Crystal, System, Theory, Remark, Work function of the unfunctionalized surface [eV]
clean Cu(110), "ordered monolayer of the phosphonic acid C4H11O3P (R-PO(OH)2 → RPO3H* + ½ H2, R = butyl), coverage 4.46 molecules nm⁻², 2 per surface cell", rev-vdW-DF2, not checked against measurements, 4.72
clean Ir(111), "ordered monolayer of the carboxylic acid C3H6O2 (R-COOH → RCOO* + ½ H2, R = ethyl), coverage 4.49 molecules nm⁻², 2 per surface cell", BEEF-vdW on rev-vdW-DF2 geometries, not checked against measurements, 5.72
unfunctionalized TiN(100), "ordered monolayer of the amine C4H11N (R-NH2 → RNH2*, R = butyl), coverage 4.48 molecules nm⁻², 2 per surface cell", optB88-vdW on rev-vdW-DF2 geometries, not checked against measurements; noisy by about 0.05 eV, 3.18
unfunctionalized NiAl(110), "ordered monolayer of the carboxylic acid C13H23F3O2 (R-COOH → RCOO* + ½ H2, R = 12,12,12-trifluorododecyl), coverage 2.89 molecules nm⁻², 1 per surface cell", optB88-vdW on rev-vdW-DF2 geometries, not checked against measurements; noisy by about 0.05 eV, 4.90
bare Al(111), "ordered monolayer of the phosphonic acid C11H23O3P (R-PO(OH)2 → RPO3H* + ½ H2, R = undec-10-enyl), 4.15 molecules per nm², 2 per cell", r2SCAN+rVV10 on rev-vdW-DF2 geometries, not checked against measurements, 4.15
clean Ag(111), "ordered monolayer of the phosphonic acid C6H2F5O3P (R-PO(OH)2 → RPO3H* + ½ H2, R = pentafluorophenyl), coverage 3.97 molecules nm⁻², 2 per surface cell", optB88-vdW on rev-vdW-DF2 geometries, not checked against measurements; noisy by about 0.05 eV, 4.81
clean Ti(0001), "ordered monolayer of the carboxylic acid C9H18O2 (R-COOH → RCOO* + ½ H2, R = octyl), coverage 3.85 molecules nm⁻², 2 per surface cell", BEEF-vdW on rev-vdW-DF2 geometries, not checked against measurements; r2SCAN+rVV10's magnetism here may be an artefact, 4.53
clean Rh(111), "ordered monolayer of the phosphonic acid C6H7O3P (R-PO(OH)2 → RPO3H* + ½ H2, R = phenyl), coverage 3.22 molecules nm⁻², 1 per surface cell", optB88-vdW on rev-vdW-DF2 geometries, not checked against measurements; noisy by about 0.05 eV, 5.46
theta-TaN(0001) terminated by Ta, "ordered monolayer of the thiol C18H38S (R-SH → RS* + ½ H2, R = octadecyl), coverage 3.84 molecules nm⁻², 2 per surface cell", rev-vdW-DF2, not checked against measurements, 5.26
clean Au(111), "ordered monolayer of the carboxylic acid C13H10O2 (R-COOH → RCOO* + ½ H2, R = biphenyl-4-yl), coverage 4.58 molecules nm⁻², 2 per surface cell", optB88-vdW on rev-vdW-DF2 geometries, not checked against measurements; noisy by about 0.05 eV; without the herringbone reconstruction, 5.49
unfunctionalized RuO2(110), "ordered monolayer of the sulfonic acid C6H6O3S (R-SO3H → RSO3* + H*, R = phenyl, H* on a surface anion), coverage 2.55 molecules nm⁻², 1 per surface cell", rev-vdW-DF2, not checked against measurements; r2SCAN+rVV10's magnetism here may be an artefact, 5.67
bare Ni(111), "ordered monolayer of the alkyne C12H5F17 (R-C≡CH → RCC* + ½ H2, R = 1H,1H,2H,2H-perfluorodecyl), 2.4 molecules per nm², 1 per cell", optB88-vdW on rev-vdW-DF2 geometries, not checked against measurements; noisy by about 0.05 eV, 5.39
unfunctionalized RuAl(110), "ordered monolayer of the carboxylic acid C12H25NO2 (R-COOH → RCOO* + ½ H2, R = 11-aminoundecyl), coverage 3.19 molecules nm⁻², 2 per surface cell", optB88-vdW on rev-vdW-DF2 geometries, not checked against measurements; r2SCAN+rVV10's magnetism here may be an artefact; noisy by about 0.05 eV, 4.92
clean Ta(110), "ordered monolayer of the sulfonic acid C4H10O3S (R-SO3H → RSO3* + ½ H2, R = butyl), coverage 3.72 molecules nm⁻², 2 per surface cell", optB88-vdW on rev-vdW-DF2 geometries, not checked against measurements; noisy by about 0.05 eV, 4.99
clean Pt(111), "ordered monolayer of the amine C4H11N (R-NH2 → RNH2*, R = butyl), coverage 3.75 molecules nm⁻², 1 per surface cell", optB88-vdW on rev-vdW-DF2 geometries, not checked against measurements; noisy by about 0.05 eV, 6.00
bare ZrN(100), "ordered monolayer of the phosphonic acid C4H11O3P (R-PO(OH)2 → RPO3H* + ½ H2, R = butyl), 3.82 molecules per nm², 2 per cell", optB88-vdW on rev-vdW-DF2 geometries, not checked against measurements; noisy by about 0.05 eV, 2.70